Simulation summary

Within GGA-PBEsol, PbSi3C4 [Cm] (same cell size and shape as SnSi3C4) is found to have a direction-averaged hole mass m_h (harmonic mean) of 0.648 mₑ.